DFT results

Sc2Pd2Al (C2/c) by r2SCAN → energy of formation -0.8 eV/atom